First-principles data

Crystal, Symmetry, Theory, Compression modulus [GPa]
LaNi2H6, P6/mmm, r2SCAN, 101
NdLaO3, No. 161, r2SCAN, 115
NaLi3Mg4Sb4O16, C2, r2SCAN, 109
Mg2PN3, No. 9, r2SCAN, 159
Mo7Hf, No. 229, r2SCAN, 247
SrBaSi2N4, No. 57, r2SCAN+rVV10, 113
Os3WZrY, No. 186, r2SCAN, 236
Ga6IrLi2As7, No. 5, r2SCAN+rVV10, 66
SrPoO3, No. 19, r2SCAN, 54
HgBaKSeSF, No. 59, r2SCAN+rVV10, 43
BiNbO4, C2/c, r2SCAN, 138
Sc2As, No. 68, r2SCAN, 81
Hf2MgYbS6, No. 12, r2SCAN, 49
IrPt5Cu4Te11I4, No. 12, r2SCAN+rVV10, 38
ScB4, P4/mbm, r2SCAN, 183
Li2CaMg2GeTe2, R-3m, r2SCAN+rVV10, 42